DFT results

| crystal | system | functional | remark | result |
|---|---|---|---|---|
| amorphous Si3N4 with 4.3 NH2 and 4.3 NH per nm² | full inhibitor layer of butanethiol (bound by BuSH + NH2* → C4H9S* + NH3), 1.16 nm² cell, 2.6 molecules per nm² | r2SCAN+rVV10 | this method missed its lab check on layers' densities and losses; one patch of a glass that a learned potential made; the slab has a lower form; this layer may not form | mean ΔE_rxn per molecule -0.38 eV; ΔE_rxn for re-adsorbing the most weakly bound molecule -0.41 eV |
| bare TiN(100) | full inhibitor layer of (diethylamino)trimethylsilane (bound by SiMe3(NEt2) → SiC7H18N* + ½ H2), 1.78 nm² cell, 1.7 molecules per nm² | optB88-vdW//r2SCAN+rVV10 | r2SCAN+rVV10 missed its lab check on layers' densities and losses; this layer may not form | mean ΔE_rxn per molecule -0.73 eV; ΔE_rxn for re-adsorbing the most weakly bound molecule -0.88 eV |
| clean Mo(110) | full inhibitor layer of isopropanol (bound by iPrOH → C3H7O* + ½ H2), 1.54 nm² slab cell, inhibitor loading 3.9 molecules/nm² | RPBE//r2SCAN+rVV10 | r2SCAN+rVV10 missed its lab check on layers' densities and losses; the full layer's count is a toss-up | mean ΔE_rxn per molecule -0.56 eV; ΔE_rxn for re-adsorbing the most weakly bound molecule -0.03 eV |
| clean W(110) | full inhibitor layer of octylphosphonic acid (bound by OctPO3H2 → PC8H18O3* + ½ H2), 1.48 nm² slab cell, inhibitor loading 5.4 molecules/nm² | r2SCAN+rVV10 | this method missed its lab check on layers' densities and losses; its electronic state is in doubt | mean ΔE_rxn per molecule -3.24 eV; ΔE_rxn for re-adsorbing the most weakly bound molecule -2.90 eV |
| a-Al₂O₃ (7.2 OH/nm²) | full inhibitor layer of octylphosphonic acid (bound by OctPO3H2 → OctPO3H2*), 1.11 nm² slab cell, inhibitor loading 4.5 molecules/nm² | HSE06-D3(BJ)//r2SCAN+rVV10 | r2SCAN+rVV10 missed its lab check on layers' densities and losses; one patch of a glass that a learned potential made; some protons have moved; the slab has a lower form | mean ΔE_rxn per molecule -2.32 eV; ΔE_rxn for re-adsorbing the most weakly bound molecule -1.93 eV |
| clean Ru(0001) | full inhibitor layer of (dimethylamino)dimethyl(3,3,3-trifluoropropyl)silane (bound by SiMe2(C2H4CF3)(NMe2) → SiC7H15NF3* + ½ H2), 1.57 nm² slab cell, inhibitor loading 1.9 molecules/nm² | optB88-vdW//r2SCAN+rVV10 | r2SCAN+rVV10 missed its lab check on layers' densities and losses | mean ΔE_rxn per molecule -1.17 eV; ΔE_rxn for re-adsorbing the most weakly bound molecule -1.00 eV |
| Si(100)-(2×1):H with one H per dimer atom | full inhibitor layer of acetylacetone (enol) (bound by Hacac + H* → C5H7O2* + H2), 1.18 nm² slab cell, inhibitor loading 3.4 molecules/nm² | rev-vdW-DF2//r2SCAN+rVV10 | r2SCAN+rVV10 missed its lab check on layers' densities and losses; this layer may not form | mean ΔE_rxn per molecule -0.31 eV; ΔE_rxn for re-adsorbing the most weakly bound molecule -0.19 eV |
| clean Cu(111) | full inhibitor layer of (diethylamino)trimethylsilane (bound by SiMe3(NEt2) → SiC7H18N* + ½ H2), 1.48 nm² slab cell, inhibitor loading 1.3 molecules/nm² | optB88-vdW//r2SCAN+rVV10 | r2SCAN+rVV10 missed its lab check on layers' densities and losses; the full layer is unfavourable at 200 °C and 100 Pa; this layer may not form | mean ΔE_rxn per molecule -0.15 eV; ΔE_rxn for re-adsorbing the most weakly bound molecule -0.08 eV |
| (0001)-oriented hexagonal La₂O₃ with a hydroxyl-terminated surface carrying 10.0 OH sites per nm² | full inhibitor layer of aniline (bound by aniline + OH* → C6H6N* + H2O), 1.20 nm² slab cell, inhibitor loading 3.3 molecules/nm² | r2SCAN+rVV10 | this method missed its lab check on layers' densities and losses; sensitive to the site; the full layer is unfavourable at 200 °C and 100 Pa; the slab has a lower form | mean ΔE_rxn per molecule 0.36 eV; ΔE_rxn for re-adsorbing the most weakly bound molecule 0.69 eV |
| a-HfO₂ (6.7 OH/nm²) | full inhibitor layer of tris(dimethylamino)(methyl)silane (bound by SiMe(NMe2)3 + H* → SiC5H15N2* + C2H7N), 1.19 nm² slab cell, inhibitor loading 1.7 molecules/nm² | ωB97M-V//r2SCAN+rVV10 | r2SCAN+rVV10 missed its lab check on layers' densities and losses; one patch of a glass that a learned potential made; this layer may not form | mean ΔE_rxn per molecule -1.50 eV; ΔE_rxn for re-adsorbing the most weakly bound molecule -1.58 eV |
| wurtzite-type CoO(0001) surface with a bridging OH coverage of 5.7 nm⁻² (model of the native oxide of Co) | full inhibitor layer of aniline (bound by aniline + OH* → C6H6N* + H2O), 1.40 nm² slab cell, inhibitor loading 3.6 molecules/nm² | optB88-vdW//r2SCAN+rVV10 | r2SCAN+rVV10 missed its lab check on layers' densities and losses; this method nearly closes the oxide's gap | mean ΔE_rxn per molecule -0.19 eV |
| amorphous InGaZnO4 with 6.9 OH per nm² | full inhibitor layer of aniline (bound by aniline + OH* → C6H6N* + H2O), 1.16 nm² cell, 4.3 molecules per nm² | r2SCAN+rVV10 | this method missed its lab check on layers' densities and losses; one patch of a glass that a learned potential made; sensitive to the site; the slab has a lower form | mean ΔE_rxn per molecule -0.04 eV; ΔE_rxn for re-adsorbing the most weakly bound molecule 0.19 eV |
| amorphous TiO2 with 4.1 OH per nm² | full inhibitor layer of bis(dimethylamino)dimethylsilane (bound by SiMe2(NMe2)2 + H* → SiC4H12N* + C2H7N), 1.46 nm² cell, 2.0 molecules per nm² | rev-vdW-DF2//r2SCAN+rVV10 | r2SCAN+rVV10 missed its lab check on layers' densities and losses; one patch of a glass that a learned potential made | mean ΔE_rxn per molecule -1.17 eV; ΔE_rxn for re-adsorbing the most weakly bound molecule -1.04 eV |
| a-SiO₂ (4.1 OH/nm²) | full inhibitor layer of butylphosphonic acid (bound by BuPO3H2 + OH* → PC4H10O3* + H2O), 1.45 nm² slab cell, inhibitor loading 3.4 molecules/nm² | rev-vdW-DF2//r2SCAN+rVV10 | r2SCAN+rVV10 missed its lab check on layers' densities and losses; one patch of a glass that a learned potential made; the reference surface relaxed to a lower form; the slab has a lower form | mean ΔE_rxn per molecule -0.66 eV; ΔE_rxn for re-adsorbing the most weakly bound molecule -0.59 eV |
| bare (001) face of TiSi₂ in the C54 structure (Strukturbericht notation) | full inhibitor layer of aniline (bound by aniline → C6H6N* + H*), 1.57 nm² slab cell, inhibitor loading 4.5 molecules/nm² | rev-vdW-DF2//r2SCAN+rVV10 | r2SCAN+rVV10 missed its lab check on layers' densities and losses; the full layer is bonded otherwise than a lone molecule; the slab has a lower form | mean ΔE_rxn per molecule -1.33 eV; ΔE_rxn for re-adsorbing the most weakly bound molecule -0.93 eV |
| hydroxylated wurtzite ZnO(0001), with 5.6 bridging OH per nm² | full inhibitor layer of aniline (bound by aniline + OH* → C6H6N* + H2O), 1.44 nm² cell, 4.9 molecules per nm² | rev-vdW-DF2//r2SCAN+rVV10 | r2SCAN+rVV10 missed its lab check on layers' densities and losses; the full layer is unfavourable at 200 °C and 100 Pa | mean ΔE_rxn per molecule 0.11 eV; ΔE_rxn for re-adsorbing the most weakly bound molecule 0.55 eV |
| hydroxylated (1̄11) surface of monoclinic ZrO₂, with 4.5 bridging OH groups per nm² | full inhibitor layer of bis(dimethylamino)dimethylsilane (bound by SiMe2(NMe2)2 + H* → SiC4H12N* + C2H7N), 1.33 nm² slab cell, inhibitor loading 2.3 molecules/nm² | ωB97M-V//r2SCAN+rVV10 | r2SCAN+rVV10 missed its lab check on layers' densities and losses | mean ΔE_rxn per molecule -1.75 eV; ΔE_rxn for re-adsorbing the most weakly bound molecule -1.73 eV |